Simulation summary

amorphous multicomponent oxide with In, Ga and Zn cations in a mole ratio of 4:2:3, 16 Ga atoms, undefected host, quenched structure no. 5; r2SCAN with semicore states (remark: such values missed their lab check; a learned potential made the glass); mean size of the quadrupole coupling C_Q of ⁷¹Ga (over all) 15.9 MHz; mean size of the quadrupole coupling C_Q of ⁷¹Ga (over the 13 bonded to 4 O) 17.2 MHz; mean size of the quadrupole coupling C_Q of ⁷¹Ga (over the 3 bonded to 5 O) 10.2 MHz
gaseous SiMe2(OSiMe3), name: dimethyl(trimethylsiloxo)silicon; ωB97M-V//ωB97X-D3(BJ); Si 3p share of the orbital emptied by vertical ionization 54 %; Si 3s share of the orbital emptied by vertical ionization 15 %; O 2p share of the orbital emptied by vertical ionization 9 %; C 2p share of the orbital emptied by vertical ionization 8 %; H 1s share of the orbital emptied by vertical ionization 7 %; share of the orbital emptied by vertical ionization that lies outside the free atoms' occupied shells 4 %
SnI2 + F⁺ + 2e⁻ channel in the electron ionization of gas-phase SnFI2; B2GP-PLYP-D3(BJ)//ωB97X-D3(BJ) (remark: not checked against measurements); thermochemical threshold energy at 0 K 20.43 eV
thermal ALD of Mo on Mo(110) from Mo(acac)3, then O2, then H2, doses: 10 Pa for 2 s then 100 Pa for 10 s then 100 Pa for 10 s, with 5 s purges, acac: acetylacetonate; a mean-field microkinetic model on optB88-vdW//rev-vdW-DF2 (worse than guessing on published processes) (remark: this model missed its lab check; the precursor already loosens a ligand as it lands; the model has no sink for the precursor's carbon, so any that stays limits growth; saturation is unsure, as dense layers rebuild the surface; self-limited growth, with solid MoO2 favoured); net Mo growth per cycle (400 °C) 1.2 atoms/nm²